crystal, space group, case, theory, remark, result
a Ge dangling bond (backed by two Ge and one O) near the interface of HfO2 on Ge(001), -, "0.4 Å into the Ge from interface 2, the lower (001) face of Ge against HfO2, total charge +1, reaction: Ge-H + H on an anion → bare Ge + H2", r²SCAN, one path at one site in one model; not checked against measurements, "energy of the reaction's starting structure, taking an isolated uncharged dangling bond plus free H2 plus a hole at the germanium valence-band top as zero -1.81 eV; transition state (TS) energy with the noninteracting neutral dangling bond, H2 gas molecule and Ge valence-band-edge hole as the reference 1.21 eV"
Al3Sc (scandium trialuminide), "Pm-3m, No. 221", iron atom occupying an aluminum lattice site (FeAl), r²SCAN, not checked against measurements, "formation energy above that of the most favorable Fe site, at the Al-rich extreme where the formation energy of a native defect falls to zero 0.64 eV; formation energy above that of the most favorable Fe site, at the Sc-rich extreme where the formation energy of a native defect falls to zero 0.00 eV; formation energy relative to the most stable Fe site, at the midpoint of the chemical potential range 0.00 eV"
HI* → H* + I* on I-precovered Mo(110) (6.2 I atoms/nm²), -, lateral cell area: 1.12 nm², harmonic transition-state theory on optB88-vdW//rev-vdW-DF2, the same calculation in rev-vdW-DF2 missed its lab check on clean surfaces' barriers; any barrier to entering the layer is left out, "log10 of the reactive uptake coefficient at 300 °C, excluding site blocking by the layer -0.6"
interstitially incorporated Ru in amorphous Hf41Si11N48, -, "starting positions at the largest voids, after relaxation, mean over sites", r²SCAN, not checked against measurements; a learned potential made the glass, heat of solution relative to bulk Ru -0.18 eV
reaction acac* + HI* → Hacac* + I* on Ru(0001), -, "Hacac: acetylacetone (enol), acac: acetylacetonate", harmonic transition-state theory on r2SCAN+rVV10//rev-vdW-DF2, the same calculation in rev-vdW-DF2 missed its lab check on barriers, base-10 logarithm of the per-site reverse rate constant in s⁻¹ at 300 °C and unit coverages -2.4
Si dangling bond back-bonded to three Si atoms near the interface of a Si(001)/SiO2/La-doped HfO2 stack, -, "interface 4 (lower Si(001) face in contact with SiO2), 0.7 Å into the Si", HSE06, one site in one model, "total spin magnetization in charge state 0 1 Bohr magnetons; shortest interatomic distance from the Si atom to a bonded neighbor, Si, charge state 0 2.329 angstrom; IAO partial charge on Si (charge state 0) -0.05 e; peak single-atom spin from Hirshfeld population analysis, on Si, in the 0 charge state 0.53 Bohr magnetons"
polar o-phase of ZrO2 (space group Pca2_1) doped with V at 12.5% of cation sites and charge-balanced by vacancies on 3.12% of cation sites, -, "zero external stress, random alloy modelled by one Zr27V4O64 SQS", PBEsol, not checked against measurements, orientationally averaged ε_∞ 5.76
Ru(CH3C(CH2)C(CH2)CH2)(CO)3* dissociation to Ru(CO)3* and CH3C(CH2)C(CH2)CH2* on Al-terminated RuAl(100), -, -, r2SCAN+rVV10//rev-vdW-DF2, the same calculation in rev-vdW-DF2 missed its lab check, E_a from the adsorbed reactant 0.00 eV
[RuF(OH)2(H2O)3]⁺(aq)/[RuF(OH)2(H2O)3](aq) half-cell, -, -, ωB97M-V/C-PCM//B3LYP-D4 with no outer waters and a literature proton hydration energy, the same calculation in ωB97M-V/SMD missed its lab check, standard half-cell reduction potential versus SHE 1.08 V
180° DW on (11-20) in wurtzite-type AlN, -, "inversion domain boundary of armchair type, -1% equibiaxial strain ⊥ c", r2SCAN+rVV10, not checked against measurements, "domain wall energy 314.5 mJ/m²; ΔE‡ for a one-step displacement of the whole domain wall, per wall area 338.4 mJ/m²; field for barrierless sideways motion of the domain wall as a whole at T = 0 K 30 MV/cm; change in polarization across the domain wall 279.4 μC/cm²"
reaction NH3* + I* → NH2* + HI* on the Co/Si-terminated CoSi(100) surface, -, -, RPBE//rev-vdW-DF2, not checked against measurements, Δ_rE for separately adsorbed species 1.13 eV
"neodymium-doped Hf0.5Zr0.5O2 in the polar Pca2_1 phase, Nd on 18.8% of cation sites with compensating V_O on 4.69% of O sites", -, "σ = 0, Hf13Zr13Nd6O61 SQS (one configuration), monodomain, direction 1 = longest axis, direction 3 = +P defined from the fluorite structure", r2SCAN+rVV10, not checked against measurements; the polar phase is strongly distorted, stiffness coefficient C44 68 GPa; stiffness coefficient C55 59 GPa; stiffness coefficient C66 78 GPa
amorphous oxide of In and Zn in the atomic ratio 5:1, -, "Zn atom (bonded to 4 O; to 5 O without the defect; 2.23 Å from the defect) at an O vacancy (charge +2; the missing O was bonded to 4 In and 1 Zn; nearest metals Zn at 2.2 Å, In at 2.5 Å, In at 2.6 Å, In at 2.7 Å and In at 2.8 Å)", r²SCAN, such values missed their lab check; a learned potential made the glass, zinc-67 quadrupolar coupling C_Q 18.9 MHz; EFG tensor asymmetry 0.60
*CH3CNHC → *CH3CNC + *H over Rh(111), -, -, harmonic transition-state theory on r2SCAN+rVV10//rev-vdW-DF2, the same calculation in rev-vdW-DF2 missed its lab check on barriers; the slab's lower magnetic state isn't used, log₁₀ of the forward rate constant k_f (s⁻¹) at 200 °C 0.8; log₁₀ of the forward rate constant k_f (s⁻¹) at 300 °C 2.9; log₁₀ of the forward rate constant k_f (s⁻¹) at 400 °C 4.4; base-10 logarithm of the per-site reverse rate constant in s⁻¹ at 300 °C and unit coverages 1.2
the gas-phase ligand exchange SiF4 + AlCl3 → SiClF3 + AlCl2F, -, -, ωB97X-D3(BJ), -, "entropy of activation at 298 K and 1 bar (singlet pathway, from separated reactants) -159.4 J/(mol K); zero-point energy correction to the activation enthalpy from separated reactants (singlet pathway) 2.9 kJ mol⁻¹"
an isolated pair of neutral I and Hg atoms, -, "lowest electronic state found, classical scattering by the repulsive part of the potential, by centre-of-mass energy", scalar-relativistic MP2, not checked against measurements, transport cross-section σ_tr at E = 100 eV 5.98 Å²; transport cross-section σ_tr at E = 300 eV 3.97 Å²; transport cross-section σ_tr at E = 1000 eV 2.32 Å²; transport cross-section σ_tr at E = 3000 eV 1.29 Å²
the gas-phase reaction SiH3(NsBu2) + H2O → SiH2(NsBu2)(OH) + H2, -, -, CCSD(T)//PBE0-D3(BJ), -, ΔrH(298 K) -98.2 kJ mol⁻¹
hexagonal La2O3, P-3m1, "Zn on La's site, net spin 1 μB at charge 0 and 0 μB at charge -1", HSE06, the same atoms are lower as another defect; such energies were too low in their lab check, "vertical luminescence energy for conduction-band electron capture, initial defect charge 0 3.32 eV"
second transition state in the aqueous cleavage of the B-F bond of [B(OH)2F-F]⁻ by OH⁻, -, "3 further explicit waters, etchant at 1 mol/L, dissociative path; at this point: B-O forms and H transfer", B3LYP-D4/C-PCM, continuum solvation is poor at so high a charge, B-F bond distance (bond to the leaving group) 3.719 angstrom; imaginary frequency (absolute value) 247 cm^-1; incipient B–O bond length 1.980 angstrom; forming bond–leaving group bond angle 39 deg
regular Si-N bond near the interface of Si3N4 on Si(001), -, "0.5 Å into the Si from interface 1, total charge 0, reaction: Si-N + H2O → Si-OH + H-N", r2SCAN+rVV10, one path at one site in one model; not checked against measurements, transition-state energy relative to the isolated neutral site and gas-phase H2O 0.43 eV; relative energy of the final state (zero: separated neutral site and H2O gas molecule) -0.17 eV
"Hf0.5Zr0.5O2, polar orthorhombic phase (Pca21)", -, "film orientation (001), biaxial strain +3%, one Hf16Zr16O64 SQS, switching path: uniform, polar ↔ spacer layer swap", HSE06 on r2SCAN+rVV10 geometries, -, computed band gap (at the transition state) 5.77 eV
adsorbed N2O on β-Si3N4(0001) with surface densities of 6.0 nm⁻² OH and 6.0 nm⁻² NH, -, 0.67 intact molecules per nm², rev-vdW-DF2//r2SCAN+rVV10, "not checked against measurements; the surface is metastable, as it has a lower form", adsorption energy (negative if bound) -0.22 eV
aqueous reaction HF + [SiH(OH)(BH3)(SiH3)]⁻ → [SiF(OH)(BH3)(SiH3)]⁻ + H2, -, "1 M in pure H2O, no dissociation, no explicit solvent waters", r2SCAN-D4/SMD//B3LYP-D4, "ωB97M-V favors borates' fluorination far too much, to judge by measurements; the continuum hydrates HF too weakly; continuum solvation is poor at so high a charge", free-energy change ΔG from reactants to products at 25 °C -125.8 kJ mol⁻¹
MoO2(NH)Cl bound to the (001) face of β-Mo2N terminated by both molybdenum and nitrogen, -, -, rev-vdW-DF2, the program warned about an electronic state, net Bader charge of the adsorbate -1.76 e; work function change upon adsorption at one adsorbate per 1.08 nm² 0.38 eV; highest harmonic wavenumber of the adsorbate 3400 cm^-1
bare TiN(100), -, "reaction Ru(EtCp)2 → C14H17Ru* + H* (by C-H scission, on the surface's metal atoms; Ru(EtCp)2 = bis(ethylcyclopentadienyl)ruthenium) at a full inhibitor layer of butanal (bound by butanal → C4H7O* + ½ H2; 5.6 per nm²), less one molecule per cell,, 1.78 nm² cell", rev-vdW-DF2//r2SCAN+rVV10, not checked against measurements; a higher saddle may lie on the way; an unconfirmed saddle, "ΔE_TS (vs. separated reactants) 1.91 eV; E_a from the adsorbed state 2.43 eV; shift of the transition-state energy by the inhibitor, inhibited less uninhibited surface, each at its best site 1.43 eV"
P42/nmc HfO2 containing 4.69% uncompensated V_O per O site, -, "variable-cell relaxation to zero stress, Hf32O61 supercell", HSE06 on r2SCAN+rVV10 geometries, not checked against measurements, computed band gap (counting any defect levels) 2.03 eV
hydroxylated monoclinic HfO2 (-111) facet with 2.3 terminal OH and 2.3 μ-OH groups per nm², -, "Cl atom (in Cl3Si; bonded to Si, and to Hf of the surface; one of 2 alike) of the adsorbed product of the step O-H* + SiCl4 → O-SiCl3* + HCl, coverage = 0.76/nm2", PBEsol ΔSCF on r2SCAN+rVV10 geometries, not checked against measurements; the product may have lower forms, Cl 2p3/2 core-level shift with respect to Si-bound Cl in gaseous SiCl4 -2.31 eV
gaseous P(tBu)⁺, -, "rearranged, cation of: (tert-butyl)phosphorus", ωB97M-V//ωB97X-D3(BJ), -, spin multiplicity of the ground state 2
"ZrO2, polar orthorhombic phase (Pca21)", -, "biaxially strained (+3%) (111) film, monodomain state, direction 1 the long axis and direction 3 the polar axis, with P measured from fluorite", LDA, not checked against measurements, stiffness coefficient C11 303 GPa; stiffness coefficient C22 370 GPa; stiffness coefficient C33 368 GPa; stiffness coefficient C23 114 GPa; stiffness coefficient C13 86 GPa; stiffness coefficient C12 107 GPa
prereaction complex for the insertion NbBr5(g) + SiF2(g) → Nb(SiBrF2)Br4(g), -, spin multiplicity 1, r2SCAN-D4//ωB97X-D3(BJ), not checked against measurements, relative enthalpy ΔH at 298 K (isolated reactants taken as zero) -38.9 kJ mol⁻¹
bare Ge(100) slab with p(2×2) dimer buckling, -, "Xe atom (no bond to the surface) of reacted XeF2 (split into Xe (with no bond to the surface) and 2 × F (on Ge)), coverage = 0.78/nm2", r2SCAN ΔSCF on r2SCAN+rVV10 geometries, not checked against measurements; other products may be lower, Xe 3d5/2 BE shift from Xe with 2 bonded F neighbors in XeF2 vapor -4.45 eV; initial-state contribution to the Xe 3d5/2 core-level shift relative to Xe bonded to 2 F in gas-phase XeF2 -2.55 eV; final-state effect on the Xe 3d5/2 core-electron binding energy shift from Xe bonded to 2 F in gaseous XeF2 -1.90 eV
polar orthorhombic (Pca21) ZrO2 with Ti on 6.25% of the cation sites, -, "(111) film at +2% biaxial strain, one quasi-random Zr30Ti2O64 cell, single domain, axis 1 the long one and 3 along the polarization as counted from fluorite", r2SCAN+rVV10, not checked against measurements, stiffness coefficient C11 247 GPa; stiffness coefficient C22 356 GPa; stiffness coefficient C33 362 GPa; stiffness coefficient C23 109 GPa; stiffness coefficient C13 60 GPa; stiffness coefficient C12 82 GPa